First-principles data

Task: estimate the PET-OMat-S (machine-learned potential) result for ordered Mg0.5Hg0.5Se0.5Te0.5 (Pmm2).
Answer: volume 32.1 Å³ per atom